Simulation summary

With PET-OMat-S (machine-learned potential), we obtain for Zn substituting for Cu (next to 4 Al, 4 Cu and 3 Ir) in Ir3Cu4Al3 (space group P-1) (1 in 12) a substitution energy of -0.11 eV.
With MS0, we obtain for I substituting for Se (site 4 of 6) in Cd5HgSe6 (space group Cm) (1 in 18) (remark: doubtful: it includes the strain energy of another functional's geometry) a substitution energy of 0.88 eV.
With DFT-PBEsol, we obtain for Pd replacing Pt in cubic BaPt4Ge12 (space group No. 204) (sublattice concentration 1/8) a substitution energy of 0.43 eV.
With DFT-r2SCAN, we obtain for In replacing Ge in hexagonal BaNi3Ge2 (space group No. 194) (sublattice concentration 1/12) a substitution energy of 0.85 eV.
With DFT-HSE06, we obtain for Ge replacing Ga in hexagonal Y2IrGa3 (space group No. 194) (sublattice concentration 1/18) (remark: doubtful: it includes the strain energy of another functional's geometry) a substitution energy of 0.52 eV.
Calculations on Lu replacing Y (next to 3 Bi, 2 Ga and 10 Y) in hexagonal Y10Ga3Bi3 (space group No. 189) (sublattice concentration 1/20) with r2SCAN+SOC (remark: doubtful: it includes the strain energy of another functional's geometry) yield a substitution energy of 0.27 eV.
Calculations on As substituting for Sb (4-fold site) in La2Ni4GeSb3 (space group P-4m2) (1 in 12) with PET-MAD-S 1.6 (machine-learned potential) yield a substitution energy of -0.57 eV.
Calculations on Ta replacing Mo in monoclinic SrMoO4 (space group No. 14) (sublattice concentration 1/4) with MS-B86bl (remark: doubtful: it includes the strain energy of another functional's geometry) yield a substitution energy of 0.24 eV.
With BEEF-vdW, we obtain for Te replacing Ga (site 1 of 2) in monoclinic Ga2S3 (sublattice concentration 1/24) (remark: doubtful: it includes the strain energy of another functional's geometry) a substitution energy of 3.28 eV.
Calculations on Te substituting for Bi in SrCuBi (space group P-6m2) (1 in 8) with DFT-PBEsol yield a substitution energy of -0.87 eV.
With vdW-DF2, we obtain for I replacing Se (site 2 of 3) in monoclinic Hg6SSe5 (space group No. 5) (sublattice concentration 1/15) (remark: doubtful: it includes the strain energy of another functional's geometry) a substitution energy of 0.23 eV.
With MS0, we obtain for Zr replacing Sr in rhombohedral SrY2Al9 (space group No. 166) (sublattice concentration 1/4) (remark: doubtful: it includes the strain energy of another functional's geometry) a substitution energy of 0.41 eV.
Calculations on Pt replacing Au (next to 10 Au and 2 Cr) in tetragonal CrAu8 (space group No. 139) (sublattice concentration 1/24) with r2SCAN+rVV10 (remark: doubtful: it includes the strain energy of another functional's geometry) yield a substitution energy of -0.09 eV.
Calculations on Cd replacing In (site 2 of 3) in trigonal In3B3P5As (space group No. 156) (sublattice concentration 1/9) with DFT-PBEsol yield a substitution energy of -0.06 eV.
Calculations on Sb substituting for Pb (site 4 of 5) in Pb5SnSSe5 (space group P1) (1 in 15) with DFT-PBEsol (remark: doubtful) yield a substitution energy of 0.89 eV.
With optB88-vdW, we obtain for As replacing N (next to 2 Ga and 4 Sc) in orthorhombic Sc2InGaN4 (space group No. 47) (sublattice concentration 1/16) (remark: doubtful: it includes the strain energy of another functional's geometry) a substitution energy of 4.50 eV.